rev-vdW-DF2//r2SCAN+rVV10 gives the etch step (*O)SiF3 + Cl(g) → *O• + SiClF3(g) (Cl• breaking the last Si-O back bond, from the Si side; once the site has reacted with 1 HF) on low-temperature quartz SiO2(0001) with 9.7 F per nm² (1.44 nm² cell) (remark: not checked against measurements) a ΔE_des of the gaseous product of 0.35 eV.